Calculated properties

cubic Sc2O3 [Ia-3], complex of the O vacancy and O-site N, charge +1, C1 symmetry, atom: the defect's N, with 4 Sc as neighbours by r²SCAN → Einstein frequency along the stiffest axis (all other atoms fixed) 681 1/cm, Einstein wavenumber along the intermediate principal axis (all other atoms fixed) 479 1/cm, Einstein-oscillator wavenumber ν̃_E for one atom vibrating along its axis of smallest force constant in an otherwise rigid lattice 359 1/cm
4H-SiC, complex of Si-site Mg and Si-site As, 4H polytype, charge -1, C1 symmetry, atom: the defect's Mg, with 4 C as neighbours by r²SCAN (remark: the structure may be metastable in r2SCAN) → Einstein frequency along the stiffest axis (all other atoms fixed) 420 1/cm, Einstein wavenumber along the intermediate principal axis (all other atoms fixed) 408 1/cm, Einstein-oscillator wavenumber ν̃_E for one atom vibrating along its axis of smallest force constant in an otherwise rigid lattice 391 1/cm
hexagonal GaN, complex of Ga-site Ge and N-site F, charge +1, Cs symmetry, atom: the defect's F, with 3 Ga as neighbours by r²SCAN → Einstein frequency along the stiffest axis (all other atoms fixed) 334 1/cm, Einstein wavenumber along the intermediate principal axis (all other atoms fixed) 323 1/cm, Einstein-oscillator wavenumber ν̃_E for one atom vibrating along its axis of smallest force constant in an otherwise rigid lattice 287 1/cm
wurtzite AlN [P63mc], B on Al's site next to S on N's site, charge +1, Cs symmetry, atom: the defect's B, with 3 N and 1 S as neighbours by RPBE at r²SCAN's lattice → Einstein frequency along the stiffest axis (all other atoms fixed) 693 1/cm